Calculated properties

When Co(0001)/single-layer ZrSe2 is calculated with r2SCAN+rVV10, the work per unit area to rigidly separate the interface is 1.26 J/m2, the monolayer–substrate separation is 2.24 angstrom, the WF of the contact is 5.04 eV and the vacuum level shift on adding the 2D layer is -0.0345 eV. When Pt(111)/single-layer Bi2Se3 is calculated with r2SCAN+rVV10, the work per unit area to rigidly separate the interface is 1.18 J/m2, the monolayer–substrate separation is 2.28 angstrom, the WF of the contact is 5.86 eV and the vacuum level shift on adding the 2D layer is -0.849 eV.